Compound, Functional, Remark, ΔEv (bottom layer relative to the top layer) [eV]
Bi2Se3/SnSe2 van der Waals heterostructure, r2SCAN+rVV10 with HSE06 band edges, this method failed a lab check: barrier for holes, -0.209
SnS/BiITe van der Waals heterostructure, r2SCAN+rVV10 with HSE06 band edges, this method failed a lab check: barrier for holes, -0.588
BiITe/PtSe2 van der Waals heterostructure, r2SCAN+rVV10 with HSE06 band edges, this method failed a lab check: barrier for holes, -0.062
MgPSe3/BiTeBr van der Waals heterostructure, r2SCAN+rVV10 with HSE06 band edges, this method failed a lab check: barrier for holes, -0.324
GaSe on Bi2Se3, r2SCAN+rVV10 with HSE06 band edges, this method failed a lab check: barrier for holes, 0.095
WSe2 on PbBi2Te4, r2SCAN+rVV10 with HSE06 band edges, this method failed a lab check: barrier for holes, -0.269
Bi2Te2Se/antimonene van der Waals heterostructure, r2SCAN+rVV10 with HSE06 band edges, "unreliable, as it has next to no gap; this method failed a lab check: barrier for holes", 0.659
PtSeS/PbFI van der Waals heterostructure, r2SCAN+rVV10 with HSE06 band edges, this method failed a lab check: barrier for holes, -0.214
MoSi2N4 on BiClTe, r2SCAN+rVV10 with HSE06 band edges, this method failed a lab check: barrier for holes, 0.127
BiTeI/Cu2WS4 van der Waals heterostructure, r2SCAN+rVV10 with HSE06 band edges, this method failed a lab check: barrier for holes, -0.058